First-principles data

| Compound | System | Method | Remark | Harmonic normal-mode frequency [cm⁻¹] |
|---|---|---|---|---|
| bare (010)-oriented β-Ga₂O₃ surface | band of the skeletal bend at N bonded to two C and two Ga (mixed with the Ga-N stretch of N bonded to two C and two Ga; skeletal bend at Ga bonded to N and three O; one mode per cell) at the reacting site after the step SiMe3(NMe2) → SiMe3* + NMe2*, 1.4 nm² cell | rev-vdW-DF2 | such values missed their lab check in r2SCAN+rVV10; the product may have lower forms | 506 |